{"formula": "ZnGaAlO4", "sg": "Cmcm, #63", "xc": "r2SCAN", "average volume per atom [A^3/atom]": 10.2}
{"formula": "strontium hexafluorozirconate", "sg": "Cmme, #67", "xc": "r2SCAN", "ΔH_f [eV per atom]": -4.18}
{"formula": "cadmium oxide", "sg": "Fm-3m, #225", "case": "Co_i center", "xc": "r2SCAN", "E_bind (single Co interstitial) [eV]": -3.11, "relaxation volume of one Co interstitial [Å³]": 23.8, "ΔM_tot of the cell on adding one Co atom [μ_B]": 2.97}
{"formula": "Y2Te5", "sg": "P4/nmm, #129", "xc": "HSE06", "computed E_g [eV]": 0.00}
{"formula": "silver hexafluorosilicate", "sg": "P-3m1, #164", "xc": "r2SCAN+rVV10", "electron effective mass for density of states calculations [m_e]": 0.50, "valence-band DOS effective mass [m_e]": 17.81, "minimum energy separation to the next conduction band for states near the CBM [eV]": 3.72, "effective electron mass m_n* in the direction of lowest mass [m_e]": 0.49, "maximum directional electron effective mass [m_e]": 0.52, "energy separation between the CBM and the opposite-spin conduction band edge [eV]": 0.00}
{"formula": "Gd2Zn17 (10-11) surface", "sg": "R-3m, #166", "xc": "r2SCAN", "surface energy per unit area [J m⁻²]": 1.27}
{"formula": "HfTiC2", "sg": "R-3m, #166", "xc": "r2SCAN", "ρ [g/cc]": 9.17, "decomposition energy (negative if stable) [meV/atom]": 47, "E_coh per atom [eV per atom]": 7.55, "density of states at the Fermi energy [per eV per atom]": 0.12}
{"formula": "Ca2TiO4", "sg": "Fd-3m, #227", "xc": "r2SCAN", "incompressibility [GPa]": 133}
{"formula": "Mg3PdAl4(HPO4)4(PO4)4·8H2O (010) surface", "sg": "P1, #1", "xc": "r2SCAN", "surface energy per unit area [J m⁻²]": 0.51}
{"formula": "hafnium titanate (100) surface", "sg": "Cmmm, #65", "xc": "r2SCAN", "surface energy per unit area [J m⁻²]": 1.18}
{"formula": "Bi3ScTa12O36", "sg": "Cm", "case": "(001) surface", "xc": "r2SCAN", "surface energy per unit area [J m⁻²]": 1.07}
{"formula": "K3SbTe3", "sg": "P213", "xc": "G₀W₀@r2SCAN", "computed G₀W₀ gap [eV]": 3.06}
{"formula": "HfAs", "sg": "Cmcm", "case": "(170) surface", "xc": "r2SCAN", "surface energy per unit area [J m⁻²]": 1.35}
{"formula": "sulphotsumoite (Bi3Te2S)", "xc": "r2SCAN", "computed smallest direct gap [eV]": 0.14, "computed SOC-corrected band gap [eV]": 0.09}
{"formula": "TiNb2N", "sg": "P4/nmm", "case": "(111) surface", "xc": "r2SCAN", "surface energy per unit area [J m⁻²]": 2.03}
{"formula": "La3Ru8B6 (010) surface", "sg": "Fmmm, #69", "xc": "r2SCAN", "remark": "on the La3Ru2 side of (010), with the saddle 0.92 eV below the gas", "activation barrier E_a for dissociative adsorption of H2O(g) calculated with the r2SCAN functional [eV]": 0.00}